First-principles data

Q: What does r2SCAN+U give for the zinc tungsten oxide Zn2WO4 [#15]?
A: The electron m* at 4° relative to the c axis is 0.51 mₑ, the electron effective mass along b is 1.6 mₑ and the effective mass of conduction electrons along a direction inclined 4° to the reciprocal lattice vector a* is 1.9 mₑ.

Task: estimate the r2SCAN+rVV10 result for ordered Sr3As0.5P1.5 [#14].
Answer: electron m* at 9° relative to the c axis 0.21 mₑ, electron effective mass along b 0.26 mₑ and effective mass of conduction electrons along a direction inclined 9° to the reciprocal lattice vector a* 0.27 mₑ

Task: estimate the r2SCAN+rVV10 result for the rubidium samarium holmium selenide Rb2SmHoSe4 [#10].
Answer: electron effective mass along b 0.46 mₑ, electron mass parallel to the a-axis 0.51 mₑ and electron effective mass perpendicular to the ab plane 0.72 mₑ

Task: estimate the r2SCAN+rVV10 result for Li2PbSnCl8 [P-1].
Answer: effective electron mass at 27° to the b* axis 2.0 mₑ, me* at 13° from [10−1] 3.5 mₑ and me* at 17° from [111] 36 mₑ

Q: What does r2SCAN+rVV10 give for the barium tin sulfide Ba2SnS4 [#40]?
A: The electron effective mass along c is 0.57 mₑ, the electron effective mass along b is 0.89 mₑ and the electron mass parallel to the a-axis is 1.0 mₑ.

Q: What does r²SCAN give for ordered In0.5Ga0.5S [#140]?
A: The ab-plane effective electron mass is 0.57 mₑ and the electron effective mass along c is 0.12 mₑ.

Q: What does r2SCAN+rVV10 give for C14H22N2NiO4S4 [#2]?
A: The electron mass parallel to the a-axis is 2.5 mₑ, the effective electron mass at 14° to the b* axis is 3.1 mₑ and the electron effective mass perpendicular to the ab plane is 21 mₑ.

Task: estimate the r2SCAN+rVV10 result for KAlBr6 [P1].
Answer: me* at 22° from [101] 1.4 mₑ and effective electron mass at 10° to the b* axis 17 mₑ

Q: What does r2SCAN+rVV10 give for KSrGeCl5 [#15]?
A: The electron m* at 15° relative to the c axis is 1.1 mₑ, the electron effective mass along b is 3.3 mₑ and the effective mass of conduction electrons along a direction inclined 15° to the reciprocal lattice vector a* is 3.5 mₑ.

Q: What does r2SCAN+U give for the calcium uranium oxide CaUO3 [#51]?
A: The electron mass parallel to the a-axis is 0.74 mₑ, the electron effective mass along b is 1.1 mₑ and the electron effective mass along c is 1.4 mₑ.

Measurements on ZnS (wurtzite, P63mc) find an electron mass of 0.28 m_e (in the basal plane) and an electron mass of 0.28 m_e (along c).
Q: What does r²SCAN give for 15R-ZnS?
A: The ab-plane effective electron mass is 0.22 mₑ and the electron effective mass along c is 0.19 mₑ.

Q: What does r²SCAN give for Ho3ReO7 [C2221]?
A: The electron mass parallel to the a-axis is 1.4 mₑ and the electron effective mass along b is 14 mₑ.